Simulation summary

compound  space group  system  functional  remark  result
RuNi$_{2}$Si$_{6}$  I4/mmm  (100)-oriented surface, film 7.8 angstroms in thickness  r²SCAN  doubtful: it includes the strain energy of another functional's geometry  surface energy σ 1.4 J/m2
ZrPtSi  Pnma  (001)-oriented surface, film 18.8 angstroms in thickness  PW91  doubtful: it includes the strain energy of another functional's geometry  surface energy σ 2.2 J/m2
YSc2N3  P-3m1  (10-10) surface, 8.4 Å film  LDA  -  mean NN distance 2.080 Å; film thickness (nucleus to nucleus) 6.909 Å; separation of the closest pair of atoms 1.971 Å
cobalt monotelluride (CoTe)  P6$_{3}$/mmc  iron-for-cobalt substitution, 6.25% Fe substitution  LDA  doubtful: the average over energy may be far from the value at the Fermi level itself, and can even change the other way  N(E) within ~0.4 eV of E$_{F}$ 0.871 states/eV per atom